First-principles data

DFT-r2SCAN run on KAsH2 (space group Pmmn) finished: effective mass of electrons = 0.47 m₀
r2SCAN+U run on Pr4V5Si4O22 (space group P-1) finished: E_f = -3.16 eV atom⁻¹
DFT-r2SCAN run on BaRuF6 (space group R-3m) finished: net magnetization = 0.00 μB per atom
DFT-r2SCAN run on HfAuZn2 (space group Cmcm) finished: real part of the dielectric constant at a wavelength of 633 nm = 0.92, Im(ε) at 633 nm = 20
DFT-r2SCAN run on SrCu2InS4 (space group I-42m) finished: occupied S 3p band center relative to the Fermi level = -3.26 eV
DFT-r2SCAN run on CsK2BO3 (space group Pmmn) finished: number of electrons in occupied 2p states per O atom = 5.1, mean energy of the filled oxygen 2p states measured from the valence band edge = -2.11 eV
r2SCAN+rVV10 run on Ba6Se5 (space group C2/m) finished: worst-axis resistivity scaling figure of merit ρ0 × λ = 73.1 ×10⁻¹⁶ Ω m², current spin polarisation P = -1 %
DFT-r2SCAN run on Ba4LuSbO8 (space group Cmmm), Mössbauer signal from 121Sb nuclei finished: Sb isomer shift relative to InSb = 8.11 mm/s, e²qQ for Sb = -0.32 mm/s, EFG tensor eigenvalue Vzz for Sb = 0.72 ×10²¹ V/m², Sb-site field-gradient asymmetry parameter = 0.87
DFT-r2SCAN run on La3Ru2Zn (space group P4/mmm) finished: worst-axis resistivity scaling figure of merit ρ0 × λ = 24.5 ×10⁻¹⁶ Ω m²
DFT-r2SCAN run on AgPdTe (space group P4/nmm) finished: optical absorption per unit volume of a small spherical particle in water between 400 and 700 nm = 9.6 μm²/μm³, optical absorption per unit volume of a small spherical particle in water between 700 and 1350 nm = 18 μm²/μm³
DFT-r2SCAN run on FeRh2 (space group P-3m1) finished: volume = 13.4 Å³ per atom
DFT-r2SCAN run on HfZrC (space group C2/m) finished: imaginary part of the dielectric constant due to interband transitions at 3 eV = 8.5, imaginary part of the dielectric constant due to interband transitions at 5 eV = 8.4